When Cu₄InNi₂Sn (space group Imma) is calculated with HISS, the near-Fermi-level density of states (DOS, window half-width ≈ 0.4 eV) is 0.281 states/eV per atom. We ran vdW-DF2 on Co₇Ge₆Ti₄ (space group Im-3m) and found that its near-Fermi-level density of states (DOS, window half-width ≈ 0.4 eV) is 0.806 states/eV per atom.